rev-vdW-DF2//r2SCAN+rVV10 predicts that the reaction Hf(NMe2)4 → Hf(NMe2)3* + NMe2* (Hf(NMe2)4 = tetrakis(dimethylamido)hafnium) at a full inhibitor layer of dichlorodimethylsilane (bound by SiMe2Cl2 → SiC2H6* + 2 Cl*; 2.0 per nm²) on bare W(110) surface (1.48 nm² of surface per supercell) (remark: not checked against measurements; the inhibitors move aside, over an unknown barrier) has a ΔETS (vs. separated reactants) of 0.23 eV, a reaction barrier from the adsorbed state of 0.87 eV, an inhibitor-induced shift in transition-state energy (inhibited minus uninhibited surface, each at its best site) of 3.23 eV and a ΔE, separated reactants → adsorbed products of -0.75 eV. HSE06-D3(BJ)//r2SCAN+rVV10 gives the reaction [C2H5S2]* + HfCl4 → Cl* + [C2H5S2]HfCl3 at a full inhibitor layer of 1,2-ethanedithiol (bound by ethanedithiol + OH* → C2H5S2* + H2O; 3.3 per nm²) on a-HfO2 (6.7 OH/nm²) (1.19 nm² of surface per supercell) (remark: not checked against measurements; an unconfirmed saddle; one patch of a glass that a learned potential made) a ΔETS (vs. separated reactants) of -0.79 eV and a reaction barrier from the adsorbed state of 0.48 eV. r2SCAN+rVV10 predicts that the reaction [C4H9S]* + SiH(NMe2)3 → NMe2* + [C4H9S]SiH(NMe2)2 (SiH(NMe2)3 = tris(dimethylamino)silane) at a full inhibitor layer of butanethiol (bound by BuSH → C4H9S* + ½ H2; 6.1 per nm²), less one molecule per cell, on bare Cu(111) surface (1.48 nm² of surface per supercell) (remark: not checked against measurements; from a constrained structure, not a true saddle) has a ΔETS (vs. separated reactants) of 2.86 eV and a reaction barrier from the adsorbed state of 3.36 eV. ωB97M-V//r2SCAN+rVV10 predicts that the reaction O-H* + Mo(MeCp)(CO)2(NO) → O-Mo(CO)2(NO)* + MeCpH (Mo(MeCp)(CO)2(NO) = dicarbonyl(methylcyclopentadienyl)(nitrosyl)molybdenum) at a full inhibitor layer of (dimethylamino)trimethylsilane (bound by SiMe3(NMe2) + H* → SiC3H9* + C2H7N; 2.8 per nm²) on a-SiO2 (4.1 OH/nm²) (1.45 nm² of surface per supercell) (remark: not checked against measurements; a higher saddle may lie on the way; a structure isn't fully relaxed; from a constrained structure, not a true saddle; one patch of a glass that a learned potential made; the slab has a lower form) has a ΔETS (vs. separated reactants) of 3.17 eV, a reaction barrier from the adsorbed state of 3.84 eV and an inhibitor-induced shift in transition-state energy (inhibited minus uninhibited surface, each at its best site) of 2.43 eV. optB88-vdW//r2SCAN+rVV10 predicts that the reaction MoOCl4 → MoCl4* + O* (in which further bonds part too) on TiN(111), with a full layer of F in the places of the next N (0.93 nm² cell) (remark: r2SCAN+rVV10 missed its lab check on barriers; a structure isn't fully relaxed; its electronic state is in doubt; other bonds change too; the path was followed in a higher electronic state; the saddle may be that of another motion) has a ΔETS (vs. separated reactants) of -0.55 eV and a maximum activation energy from any minimum along the reaction path of 1.19 eV. optB88-vdW//r2SCAN+rVV10 predicts that the reaction Ru(EtCp)2 → C14H17Ru* + H* (by C-H scission; Ru(EtCp)2 = bis(ethylcyclopentadienyl)ruthenium) at a full inhibitor layer of (dimethylamino)dimethyl(3,3,3-trifluoropropyl)silane (bound by SiMe2(C2H4CF3)(NMe2) → SiC7H15NF3* + ½ H2; 1.9 per nm²), less one molecule per cell, on bare Ru(0001) (1.57 nm² cell) (remark: not checked against measurements; an unconfirmed saddle) has a ΔETS (vs. separated reactants) of -0.89 eV, a reaction barrier from the adsorbed state of 0.69 eV and an inhibitor-induced shift in transition-state energy (inhibited minus uninhibited surface, each at its best site) of 0.79 eV. r2SCAN+rVV10 gives the reaction O-H* + SiHCl3 → O-SiCl3* + H2 on a-Al2O3 (7.2 OH/nm²) (1.11 nm² of surface per supercell) (remark: this method missed its lab check on barriers; a higher saddle may lie on the way; one patch of a glass that a learned potential made; other bonds change too; the slab has a lower form) a ΔETS (vs. separated reactants) of -0.37 eV.